{"formula": "InGa2B2Sb5", "sg": "R3m", "xc": "optPBE-vdW", "remark": "doubtful: it includes the strain energy of another functional's geometry", "ΔE_f [eV/atom]": 0.3}
{"formula": "MoRuGe (11-20)", "sg": "P-6m2", "case": "8.4 Å thick", "xc": "r2SCAN+D3(BJ)+SOC", "average DOS within approximately ±0.2 eV of the Fermi level [states/eV per atom]": 0.821}
{"formula": "Ga4Al3P7", "sg": "I-4m2", "case": "silicon at the phosphorus position (Si_P) (site 3 of 4), 14.3% Si-doped", "xc": "vdW-DF", "remark": "doubtful", "calculated widest DOS gap near the Fermi level E_F [eV]": 0.400}
{"formula": "RuGeSi", "sg": "P4/nmm", "xc": "mBEEF", "remark": "doubtful: it includes the strain energy of another functional's geometry", "ΔE_f [eV/atom]": -0.3}
{"formula": "GdNiAl (10-10)", "sg": "P-62m", "case": "17.7 Å thick", "xc": "PBEsol", "average DOS within approximately ±0.2 eV of the Fermi level [states/eV per atom]": 0.850, "spin polarization P close to the Fermi level [%]": 2.23, "maximum local spin moment [μB]": 7.037}
{"formula": "Sc4AlAs3Se3", "sg": "Pmm2", "xc": "rMS-RPBEl", "ΔE_f [eV/atom]": -1.0}
{"formula": "Zr2VAl3", "sg": "R-3m", "case": "silicon at the aluminum position (Si_Al), 1 of 12 replaced", "xc": "HSE06", "average DOS within approximately ±0.4 eV of the Fermi level [states/eV per atom]": 0.572}
{"formula": "NiGa5", "sg": "I4/mcm", "case": "gold at the nickel position (Au_Ni), 1 of 4 replaced", "xc": "LDA", "remark": "doubtful", "average DOS within approximately ±0.4 eV of the Fermi level [states/eV per atom]": 0.235}